1. BaCoGe (space group Cmme): r2SCAN+rVV10 exfoliation energy 40.9 meV/Å^2, per-atom exfoliation energy 115 meV/atom, monolayer DOS at E_F 1.06 per eV per atom, monolayer work function 2.61 eV, layer thickness between outermost atomic planes 5.44 Å
2. La4ON2 (space group R-3m): r2SCAN+rVV10 exfoliation energy 84.3 meV/Å^2, per-atom exfoliation energy 141 meV/atom, interlayer binding energy for an energetically more favourable stacking 85.2 meV/Å^2, monolayer DOS at E_F 0.29 per eV per atom, monolayer band overlap 0.65 eV
3. CdIn2Br2Cl2 (space group C2/m): r2SCAN+rVV10 exfoliation energy 14.9 meV/Å^2, per-atom exfoliation energy 66 meV/atom, single-layer ionisation potential 6.12 eV, monolayer EA 2.92 eV
4. Sb2OS2 (space group P4/nmm): r2SCAN+rVV10 exfoliation energy 31.6 meV/Å^2, per-atom exfoliation energy 46 meV/atom, single-layer ionisation potential 4.55 eV
5. AuSbSe (space group Pc): r2SCAN+rVV10 exfoliation energy 26.2 meV/Å^2, per-atom exfoliation energy 163 meV/atom, vacuum level shift ΔE_vac across the layer 0.48 eV
6. Ge2Sb2Te5 (space group P-3m1): r2SCAN+rVV10 exfoliation energy 18.8 meV/Å^2, per-atom exfoliation energy 32 meV/atom, single-layer ionisation potential 5.11 eV
7. PdPt2Te6 (space group P-31m): r2SCAN+rVV10 exfoliation energy 31.3 meV/Å^2, per-atom exfoliation energy 148 meV/atom, single-layer ionisation potential 4.85 eV
8. Lu2CCl2 (space group R-3m): r2SCAN+rVV10 exfoliation energy 15.3 meV/Å^2, per-atom exfoliation energy 34 meV/atom, single-layer ionisation potential 5.85 eV, monolayer EA 4.65 eV
9. BiSeAt (space group P3m1): r2SCAN+rVV10 exfoliation energy 17.1 meV/Å^2, per-atom exfoliation energy 89 meV/atom, vacuum level shift ΔE_vac across the layer 0.47 eV
10. BSeF (space group P3m1): r2SCAN+rVV10 exfoliation energy 16.2 meV/Å^2, per-atom exfoliation energy 50 meV/atom, vacuum level shift ΔE_vac across the layer 1.64 eV, layer thickness between outermost atomic planes 2.25 Å
11. SnSb3Te6 (space group Cm): r2SCAN+rVV10 exfoliation energy 21.5 meV/Å^2, per-atom exfoliation energy 67 meV/atom, monolayer DOS at E_F 0.33 per eV per atom, vacuum level shift ΔE_vac across the layer 0.02 eV, layer thickness between outermost atomic planes 7.43 Å
12. VSe2 (space group C2/m): r2SCAN+rVV10 exfoliation energy 21.3 meV/Å^2, per-atom exfoliation energy 71 meV/atom, interlayer binding energy for an energetically more favourable stacking 23.1 meV/Å^2, monolayer DOS at E_F 0.43 per eV per atom, monolayer work function 5.41 eV